Within r2SCAN+rVV10, the reaction H2S → SH* + H* (dissociative adsorption) on bare rutile TiO2(110) (1.15 nm² cell) (remark: sensitive to the slab's thickness) is found to have a difference in zero-point energy between the transition state and the adsorbed state of -0.08 eV, a ZPE correction to the apparent activation barrier, measured from the separated reactants of 0.00 eV, a change in zero-point energy on adsorption, before reaction of 0.07 eV and a zero-point vibrational energy (ZPVE) correction to the reaction energy of the product relative to the separated reactants of 0.12 eV.